Calculations on sodium calcium copper bromide (Na$_2$CaCuBr$_5$) [Cmc2$_1$, orthorhombic] with r2SCAN+rVV10 yield an electrons per atom (filled shells, Cu 3d) of 9.9, a band centre from the valence band top (filled shells, Cu 3d) of -0.87 eV, an electrons per atom (filled shells, Br 4p) of 5.7 and a band centre from the valence band top (filled shells, Br 4p) of -3.40 eV.
Calculations on intermetallic Zr$_5$FeBi$_2$ [Pbam, orthorhombic] with r2SCAN yield an electrons per atom (filled shells, Bi 6p) of 3.7 and a band centre from the Fermi level (filled shells, Bi 6p) of -3.65 eV.
With r2SCAN+rVV10, we obtain for TlAsBr$_3$ [C2/m, monoclinic] an electrons per atom (filled shells, Tl 6s) of 1.9, a band centre from the valence band top (filled shells, Tl 6s) of -3.79 eV, an electrons per atom (filled shells, Tl 6p) of 0.8, an electrons per atom (filled shells, As 4s) of 1.8, a band centre from the valence band top (filled shells, As 4s) of -10.26 eV and an electrons per atom (filled shells, As 4p) of 2.7.
With r2SCAN, we obtain for intermetallic Ca$_2$Ir$_2$Zn$_3$Sn [Cm, monoclinic] an electrons per atom (filled shells, Ir 5d) of 8.6, a band centre from the Fermi level (filled shells, Ir 5d) of -2.37 eV, an electrons per atom (filled shells, Zn 3d) of 10, a band centre from the Fermi level (filled shells, Zn 3d) of -7.21 eV, an electrons per atom (filled shells, Sn 5s) of 1.6 and a band centre from the Fermi level (filled shells, Sn 5s) of -7.81 eV.
With r2SCAN+rVV10, we obtain for CdGeBi$_2$ [I$\bar{4}$2d, tetragonal] an electrons per atom (filled shells, Cd 4d) of 10, a band centre from the Fermi level (filled shells, Cd 4d) of -9.10 eV, an electrons per atom (filled shells, Ge 4s) of 1.5, a band centre from the Fermi level (filled shells, Ge 4s) of -8.84 eV, an electrons per atom (filled shells, Ge 4p) of 2.6 and an electrons per atom (filled shells, Bi 6s) of 1.8.
With r2SCAN, we obtain for NiCa$_2$AsN [P4/mmm, tetragonal] an electrons per atom (filled shells, N 2p) of 4.5 and a band centre from the Fermi level (filled shells, N 2p) of -4.11 eV.
Calculations on C$_{12}$H$_{18}$Mn$_3$N$_4$O$_{18}$ [P$\bar{1}$, triclinic] with r2SCAN+U+rVV10 yield an electrons per atom (filled shells, N 2p) of 3.4, a band centre from the valence band top (filled shells, N 2p) of -4.93 eV, an electrons per atom (filled shells, H 1s) of 0.4, a band centre from the valence band top (filled shells, H 1s) of -8.24 eV, an electrons per atom (filled shells, Mn 3d) of 5.2 and a band centre from the valence band top (filled shells, Mn 3d) of -2.36 eV.
Calculations on strontium manganese rhodium oxide (Sr$_2$MnRhO$_6$) [I4/m, tetragonal] with r2SCAN+U yield an electrons per atom (filled shells, Mn 3d) of 4.8, a band centre from the Fermi level (filled shells, Mn 3d) of -4.62 eV, an electrons per atom (filled shells, Rh 4d) of 6.9, a band centre from the Fermi level (filled shells, Rh 4d) of -3.67 eV, an electrons per atom (filled shells, O 2p) of 5.0 and a band centre from the Fermi level (filled shells, O 2p) of -3.26 eV.
Calculations on intermetallic LaCoAl$_{11}$ [C2/m, monoclinic] with r2SCAN yield an electrons per atom (filled shells, Al 3p) of 2.1 and a band centre from the Fermi level (filled shells, Al 3p) of -4.23 eV.
With r2SCAN, we obtain for intermetallic SrAu$_2$Zn$_5$ [Immm, orthorhombic] an electrons per atom (filled shells, Au 5d) of 9.8, a band centre from the Fermi level (filled shells, Au 5d) of -5.03 eV, an electrons per atom (filled shells, Zn 3d) of 10 and a band centre from the Fermi level (filled shells, Zn 3d) of -7.49 eV.
Calculations on scandium nickel silicide (Sc$_3$Ni$_4$Si$_4$) [Immm, orthorhombic] with r2SCAN yield an electrons per atom (filled shells, Sc 3d) of 1.9, a band centre from the Fermi level (filled shells, Sc 3d) of -2.31 eV, an electrons per atom (filled shells, Ni 3d) of 8.9, a band centre from the Fermi level (filled shells, Ni 3d) of -2.39 eV, an electrons per atom (filled shells, Si 3p) of 3.2 and a band centre from the Fermi level (filled shells, Si 3p) of -3.53 eV.
With r2SCAN+U, we obtain for CuTa$_2$P$_6$O$_{21}$ [P2$_1$/c, monoclinic] an electrons per atom (filled shells, Cu 3d) of 9.1, a band centre from the valence band top (filled shells, Cu 3d) of -2.78 eV, an electrons per atom (filled shells, Ta 5d) of 2.3, a band centre from the valence band top (filled shells, Ta 5d) of -5.72 eV, an electrons per atom (filled shells, P 3p) of 1.1 and a band centre from the valence band top (filled shells, P 3p) of -6.25 eV.
Calculations on strontium bismuth ruthenium oxide (SrBiRuO$_6$) [P$\bar{3}$1c, trigonal] with r2SCAN yield an electrons per atom (filled shells, O 2p) of 4.9 and a band centre from the valence band top (filled shells, O 2p) of -2.68 eV.
Calculations on IrRuMn$_2$Ti$_2$Si$_2$ [P$\bar{4}$m2, tetragonal] with r2SCAN yield an electrons per atom (filled shells, Ti 3d) of 2.9, a band centre from the Fermi level (filled shells, Ti 3d) of -2.49 eV, an electrons per atom (filled shells, Mn 3d) of 6.1, a band centre from the Fermi level (filled shells, Mn 3d) of -1.27 eV, an electrons per atom (filled shells, Ru 4d) of 7.5 and a band centre from the Fermi level (filled shells, Ru 4d) of -3.05 eV.
Calculations on Hf2ZrBi [P21/m] with r2SCAN yield an electrons per atom (filled shells, Bi 6p) of 3.7 and a band centre from the Fermi level (filled shells, Bi 6p) of -3.69 eV.
Calculations on thallium cerium uranium selenide (Tl$_3$CeU$_2$Se$_6$) [C2/m, monoclinic] with r2SCAN+rVV10 yield an electrons per atom (filled shells, U 6d) of 2.0, an electrons per atom (filled shells, U 5f) of 3.1, a band centre from the valence band top (filled shells, U 5f) of -0.37 eV, an electrons per atom (filled shells, Se 4p) of 4.5 and a band centre from the valence band top (filled shells, Se 4p) of -3.34 eV.
Calculations on Ca2Au3InGe4 [P-4m2] with r2SCAN yield an electrons per atom (filled shells, Au 5d) of 9.6, a band centre from the Fermi level (filled shells, Au 5d) of -5.39 eV, an electrons per atom (filled shells, In 5s) of 1.1, a band centre from the Fermi level (filled shells, In 5s) of -6.77 eV, an electrons per atom (filled shells, In 5p) of 2.2 and a band centre from the Fermi level (filled shells, In 5p) of -4.81 eV.
Calculations on Na$_2$EuCO$_3$F$_3$ [Pbca, orthorhombic] with r2SCAN yield an electrons per atom (filled shells, Eu 5d) of 1.0, a band centre from the valence band top (filled shells, Eu 5d) of -3.73 eV, an electrons per atom (filled shells, Eu 4f) of 6.2, a band centre from the valence band top (filled shells, Eu 4f) of -0.78 eV, an electrons per atom (filled shells, C 2p) of 1.4 and a band centre from the valence band top (filled shells, C 2p) of -5.71 eV.
With r2SCAN+U, we obtain for MnCs$_2$SiO$_4$ [Cmc2$_1$, orthorhombic] an electrons per atom (filled shells, Cs 5p) of 5.9, a band centre from the valence band top (filled shells, Cs 5p) of -8.08 eV, an electrons per atom (filled shells, Mn 3d) of 5.2, a band centre from the valence band top (filled shells, Mn 3d) of -2.28 eV, an electrons per atom (filled shells, Si 3p) of 0.9 and a band centre from the valence band top (filled shells, Si 3p) of -4.46 eV.
Calculations on chromium vanadium telluride (CrV$_2$Te$_4$) [Cm, monoclinic] with r2SCAN yield an electrons per atom (filled shells, Cr 3d) of 4.9, a band centre from the Fermi level (filled shells, Cr 3d) of -2.24 eV, an electrons per atom (filled shells, V 3d) of 3.8, a band centre from the Fermi level (filled shells, V 3d) of -1.53 eV, an electrons per atom (filled shells, Te 5s) of 1.8 and a band centre from the Fermi level (filled shells, Te 5s) of -11.41 eV.
Calculations on lanthanum beryllium plutonium nitride (LaBePuN$_3$) [P$\bar{1}$, triclinic] with r2SCAN yield an electrons per atom (filled shells, Pu 5f) of 4.9, a band centre from the valence band top (filled shells, Pu 5f) of -1.18 eV, an electrons per atom (filled shells, N 2p) of 3.9 and a band centre from the valence band top (filled shells, N 2p) of -2.73 eV.
Calculations on intermetallic TmPtSn [P$\bar{6}$2m, hexagonal] with r2SCAN yield an electrons per atom (filled shells, Sn 5p) of 2.9 and a band centre from the Fermi level (filled shells, Sn 5p) of -3.39 eV.
With r2SCAN+U, we obtain for AgCo(SeO3)2 [Pna21] an electrons per atom (filled shells, Ag 4d) of 9.9, a band centre from the valence band top (filled shells, Ag 4d) of -1.71 eV, an electrons per atom (filled shells, Co 3d) of 7.1, a band centre from the valence band top (filled shells, Co 3d) of -2.63 eV, an electrons per atom (filled shells, Se 4p) of 2.1 and a band centre from the valence band top (filled shells, Se 4p) of -5.61 eV.
Calculations on barium platinum silver germanide (Ba$_2$Pt$_3$AgGe$_4$) [P$\bar{4}$m2, tetragonal] with r2SCAN yield an electrons per atom (filled shells, Ba 5p) of 6.0, a band centre from the Fermi level (filled shells, Ba 5p) of -13.12 eV, an electrons per atom (filled shells, Pt 5d) of 9.0, a band centre from the Fermi level (filled shells, Pt 5d) of -3.42 eV, an electrons per atom (filled shells, Ag 4d) of 9.8 and a band centre from the Fermi level (filled shells, Ag 4d) of -5.28 eV.
With r2SCAN, we obtain for intermetallic La$_3$AgAu [Cmcm, orthorhombic] an electrons per atom (filled shells, La 5d) of 2.2, a band centre from the Fermi level (filled shells, La 5d) of -1.56 eV, an electrons per atom (filled shells, La 4f) of 0.1, a band centre from the Fermi level (filled shells, La 4f) of -1.42 eV, an electrons per atom (filled shells, Ag 4d) of 9.7 and a band centre from the Fermi level (filled shells, Ag 4d) of -5.17 eV.
With r2SCAN, we obtain for intermetallic TiMnCo$_2$ [P4/mmm, tetragonal] an electrons per atom (filled shells, Ti 3d) of 2.9, a band centre from the Fermi level (filled shells, Ti 3d) of -2.58 eV, an electrons per atom (filled shells, Mn 3d) of 5.7, a band centre from the Fermi level (filled shells, Mn 3d) of -2.55 eV, an electrons per atom (filled shells, Co 3d) of 7.8 and a band centre from the Fermi level (filled shells, Co 3d) of -2.34 eV.
Calculations on intermetallic Mg$_7$Pd$_2$Ga$_2$ [C2/m, monoclinic] with r2SCAN yield an electrons per atom (filled shells, Pd 4d) of 9.6, a band centre from the Fermi level (filled shells, Pd 4d) of -3.51 eV, an electrons per atom (filled shells, Ga 4s) of 1.6, a band centre from the Fermi level (filled shells, Ga 4s) of -6.29 eV, an electrons per atom (filled shells, Ga 4p) of 3.2 and a band centre from the Fermi level (filled shells, Ga 4p) of -2.74 eV.
With r2SCAN, we obtain for manganese plutonium nitride (Mn$_2$Pu$_3$N$_6$) [I4/mmm, tetragonal] an electrons per atom (filled shells, Mn 3d) of 5.1, a band centre from the Fermi level (filled shells, Mn 3d) of -3.72 eV, an electrons per atom (filled shells, Pu 6d) of 1.5, a band centre from the Fermi level (filled shells, Pu 6d) of -3.83 eV, an electrons per atom (filled shells, Pu 5f) of 5.1 and a band centre from the Fermi level (filled shells, Pu 5f) of -1.31 eV.
With r2SCAN, we obtain for intermetallic ZrRhPt [P6$_3$/mmc, hexagonal] an electrons per atom (filled shells, Zr 4d) of 2.9, a band centre from the Fermi level (filled shells, Zr 4d) of -3.27 eV, an electrons per atom (filled shells, Rh 4d) of 8.4, a band centre from the Fermi level (filled shells, Rh 4d) of -2.71 eV, an electrons per atom (filled shells, Pt 5d) of 8.9 and a band centre from the Fermi level (filled shells, Pt 5d) of -3.70 eV.
With r2SCAN+U, we obtain for magnesium nickel palladium oxide (Mg$_3$Ni$_3$PdO$_8$) [R$\bar{3}$m, rhombohedral] an electrons per atom (filled shells, Ni 3d) of 8.2, a band centre from the valence band top (filled shells, Ni 3d) of -2.69 eV, an electrons per atom (filled shells, Pd 4d) of 7.9, a band centre from the valence band top (filled shells, Pd 4d) of -3.79 eV, an electrons per atom (filled shells, O 2p) of 5.2 and a band centre from the valence band top (filled shells, O 2p) of -2.96 eV.
Calculations on intermetallic Ti$_5$Pd$_6$Zn [Immm, orthorhombic] with r2SCAN yield an electrons per atom (filled shells, Ti 3d) of 2.8, a band centre from the Fermi level (filled shells, Ti 3d) of -1.95 eV, an electrons per atom (filled shells, Pd 4d) of 9.2, a band centre from the Fermi level (filled shells, Pd 4d) of -3.88 eV, an electrons per atom (filled shells, Zn 3d) of 10 and a band centre from the Fermi level (filled shells, Zn 3d) of -7.43 eV.
Calculations on plutonium arsenide (PuAs) [Pm$\bar{3}$m, cubic] with r2SCAN yield an electrons per atom (filled shells, Pu 6d) of 2.2, an electrons per atom (filled shells, Pu 5f) of 5.4, a band centre from the Fermi level (filled shells, Pu 5f) of -1.11 eV, an electrons per atom (filled shells, As 4s) of 1.4, a band centre from the Fermi level (filled shells, As 4s) of -10.49 eV and an electrons per atom (filled shells, As 4p) of 3.4.